First-principles data

r²SCAN, for the best-conducting or the mean polarisation predicts that Mg2Ti2WN5 (space group P63/mmc) (remark: above a zero of ε1 at 1.03 eV that is too damped to count) has an energy ħω_pl of the lowest plasma resonance (highest-conductivity or mean polarisation) of 12.46 eV.
r²SCAN, for the best-conducting or the mean polarisation predicts that VTc (space group Pm-3m) (remark: above a zero of ε1 at 0.55 eV that is too damped to count) has an energy ħω_pl of the lowest plasma resonance (highest-conductivity or mean polarisation) of 11.05 eV.
r²SCAN, for the best-conducting or the mean polarisation predicts that NaLi2Zr3Se4S2 (space group Fddd) (remark: above a zero of ε1 at 1.59 eV that is too damped to count) has an energy ħω_pl of the lowest plasma resonance (highest-conductivity or mean polarisation) of 18.72 eV.
r²SCAN, for the best-conducting or the mean polarisation predicts that SrPd2Al2 (space group P4/nmm) (remark: above a zero of ε1 at 4.73 eV that is too damped to count) has an energy ħω_pl of the lowest plasma resonance (highest-conductivity or mean polarisation) of 11.81 eV.
r²SCAN, for the best-conducting or the mean polarisation predicts that In6Ga (space group P21/c) has an energy ħω_pl of the lowest plasma resonance (highest-conductivity or mean polarisation) of 11.40 eV.
r²SCAN, for the best-conducting or the mean polarisation gives Ho2Mg3Ga6Al9 (space group R-3m) an energy ħω_pl of the lowest plasma resonance (highest-conductivity or mean polarisation) of 14.75 eV.
r²SCAN, for the best-conducting or the mean polarisation predicts that SrTaN2 (space group R-3m) (remark: above a zero of ε1 at 1.88 eV that is too damped to count) has an energy ħω_pl of the lowest plasma resonance (highest-conductivity or mean polarisation) of 13.88 eV.
r²SCAN+rVV10, for the best-conducting or the mean polarisation gives TiTaN2 (space group P63/mmc) (remark: above a zero of ε1 at 3.52 eV that is too damped to count) an energy ħω_pl of the lowest plasma resonance (highest-conductivity or mean polarisation) of 9.96 eV.
r²SCAN, for the best-conducting or the mean polarisation predicts that In3S4 (space group Fd-3m) has an energy ħω_pl of the lowest plasma resonance (highest-conductivity or mean polarisation) of 1.42 eV.
r²SCAN+D4, for the best-conducting or the mean polarisation predicts that Th2Te5 (space group Cmcm) (remark: above a zero of ε1 at 1.77 eV that is too damped to count) has an energy ħω_pl of the lowest plasma resonance (highest-conductivity or mean polarisation) of 15.99 eV.
r²SCAN, for the best-conducting or the mean polarisation predicts that MgAuZn (space group P4/nmm) has an energy ħω_pl of the lowest plasma resonance (highest-conductivity or mean polarisation) of 9.05 eV.
r²SCAN, for the best-conducting or the mean polarisation predicts that PdAu3S8 (space group P2/m) (remark: above a zero of ε1 at 2.05 eV that is too damped to count) has an energy ħω_pl of the lowest plasma resonance (highest-conductivity or mean polarisation) of 18.80 eV.
r²SCAN, for the best-conducting or the mean polarisation gives K2NiF4-type Ba2RuO4 (space group I4/mmm) an energy ħω_pl of the lowest plasma resonance (highest-conductivity or mean polarisation) of 1.25 eV.
r²SCAN, for the best-conducting or the mean polarisation predicts that Ca5La3Cu8O16 (space group P4/mmm) has an energy ħω_pl of the lowest plasma resonance (highest-conductivity or mean polarisation) of 1.88 eV.
r²SCAN+rVV10, for the best-conducting or the mean polarisation predicts that Sc15Os5C19 (space group Cm) (wavelength: 633, thickness: 10) (remark: above a zero of ε1 at 0.76 eV that is too damped to count) has an energy ħω_pl of the lowest plasma resonance (highest-conductivity or mean polarisation) of 22.38 eV.
r²SCAN+rVV10, for the best-conducting or the mean polarisation predicts that CaSc4Se4I2 (space group P-3m1) has an energy ħω_pl of the lowest plasma resonance (highest-conductivity or mean polarisation) of 2.10 eV.
r²SCAN, for the best-conducting or the mean polarisation predicts that LuPtSn (space group F-43m) (remark: above a zero of ε1 at 1.60 eV that is too damped to count) has an energy ħω_pl of the lowest plasma resonance (highest-conductivity or mean polarisation) of 14.06 eV.
r²SCAN, for the best-conducting or the mean polarisation gives Tm26S33 (space group Cm) (wavelength: 633, thickness: 10) an energy ħω_pl of the lowest plasma resonance (highest-conductivity or mean polarisation) of 1.92 eV.
r²SCAN, for the best-conducting or the mean polarisation gives HfTa2Fe3Sb3 (space group Imm2) (wavelength: 827, thickness: 10) (remark: above a zero of ε1 at 0.59 eV that is too damped to count) an energy ħω_pl of the lowest plasma resonance (highest-conductivity or mean polarisation) of 19.00 eV.
r²SCAN, for the best-conducting or the mean polarisation predicts that CaTm5MgS8 (space group Immm) has an energy ħω_pl of the lowest plasma resonance (highest-conductivity or mean polarisation) of 1.86 eV.
r²SCAN, for the best-conducting or the mean polarisation predicts that GeSb3Se6 (space group R3) (remark: above a zero of ε1 at 0.33 eV that is too damped to count) has an energy ħω_pl of the lowest plasma resonance (highest-conductivity or mean polarisation) of 17.57 eV.
PBEsol, for the best-conducting or the mean polarisation gives CdIn (space group Pm-3m) (wavelength: 633, thickness: 10) an energy ħω_pl of the lowest plasma resonance (highest-conductivity or mean polarisation) of 8.51 eV.
r²SCAN, for the best-conducting or the mean polarisation predicts that Y2NBr2 (space group P-3m1) (remark: above a zero of ε1 at 1.84 eV that is too damped to count) has an energy ħω_pl of the lowest plasma resonance (highest-conductivity or mean polarisation) of 11.70 eV.
r²SCAN, for the best-conducting or the mean polarisation predicts that LiPo4Te3 (space group P3121) (wavelength: 633, thickness: 10) has an energy ħω_pl of the lowest plasma resonance (highest-conductivity or mean polarisation) of 4.39 eV.